DFT results

Task: estimate the r2SCAN meta-GGA result for the (011̄2) face of 3R-CuRhO₂ (O-terminated, with CuRh beneath).
Answer: outward displacement of the outermost O atoms relative to the slab centre -0.11 angstrom